1. Ag3AuS2 in No. 72: HSE12+SOC calculated smallest direct gap 2.524 eV
2. CdHgZnS3 in No. 4, (100)-oriented surface, 12.0 Å film: HISS calculated smallest direct gap 2.792 eV